{"compound": "cubic ZnS(110)/tetragonal BaSrTi2O6(110) [perovskite (100)] heterojunction, fit 2", "method": "r2SCAN+rVV10 with HSE06 band edges", "VBO (film − the substrate) [eV]": 1.71, "CBO (film − the substrate) [eV]": 1.81}
{"compound": "cubic TmMg(110)/cubic CdF2(110)", "method": "r2SCAN+rVV10", "shortest nearest-neighbour distance across the interface [Å]": 2.00, "interface dipole (ID) [eV]": 0.139}
{"compound": "MAX-phase Ti2AlN(10-10)/zinc-blende AlSb(110)", "method": "r2SCAN+rVV10", "shortest nearest-neighbour distance across the interface [Å]": 2.56, "interface dipole (ID) [eV]": -0.479}
{"compound": "Fd-3m CoCr2O4(111) on Fm-3m Li2O(111)", "method": "r2SCAN+rVV10", "work of separation [J m-2]": 0.568, "shortest nearest-neighbour distance across the interface [Å]": 1.89, "interface dipole (ID) [eV]": 2.18}